DFT results

We ran LC-ωPBE-D3(BJ)/SMD//B3LYP-D4 on the aqueous HO2⁻ oxidation of Si-C in Si(OSiH3)(OH)2-CH3, a cluster model for low-k organosilicate glass (stepwise oxidative pathway, 1 M etchant, 3 added explicit waters) (remark: this method missed its lab check) and found that its effective activation Gibbs energy at 25 °C (maximum rise above the lowest preceding minimum, reactants included) is 158.9 kJ/mol and its log10 of the Eyring rate constant per bond (s⁻¹) at 25 °C and 1 M etchant is -15.0.
We ran DFT (LDA) on ZrO2:N,H in the polar Pca21 orthorhombic phase, 1.56% N and 1.56% H anion-site substitution (fully relaxed Zr32O62NH supercell) and found that its average clamped static dielectric constant is 24.5, its static k value along the long a-axis at fixed strain is 21.4, its constant-strain static dielectric constant, b-axis component is 26.1 and its ε33^S (static, polar axis c) is 25.9.
When the reaction GeH3* → GeH2* + H* (decomposition of an adsorbed fragment; the group's H moves to a surface Ge atom that is three or more bonds from its site, and its Ge atom bonds to a surface Ge atom that is two bonds from its site) at the two atoms of one dimer (Ge-GeH3 and Ge-H) on otherwise bare Si(001)-2×1 with a single-atomic-layer Ge termination (surface supercell of 2.36 nm²) is calculated with transition-state theory on HSE06-D3(BJ)//r2SCAN+rVV10 (remark: r2SCAN+rVV10 missed its lab check on barriers; a state with two lone dangling bonds may have a lower, spin-polarized form), the log10 of k in 1/s for the activated step at a temperature of 400 °C is 5.3, the log10 of k in 1/s for the activated step at a temperature of 600 °C is 6.9, the log10 of k in 1/s for the activated step at a temperature of 800 °C is 7.8 and the log10 of k in 1/s for the activated step at a temperature of 1000 °C is 8.5.
We ran PBEsol on r2SCAN+rVV10 geometries on a T-phase (P42/nmc) Hf0.5Zr0.5O2 (101) film with 6 layers of metal ions and vacuum on both sides (indexed on a 3.6 × 3.6 × 5.2 Å cell, Hf and Zr in alternate planes, bare, 2 Lu for Hf and 1 O vacancy per 45 Å² cell, dopants in the second cation layer) (remark: not checked against measurements) and found that its Lu substitution energy, bixbyite-structure Lu2O3 consumed and monoclinic HfO2 produced is -0.601 eV per Lu and its doping-induced change in the vacuum level difference (dopant-side surface minus opposite surface) is -0.94 eV.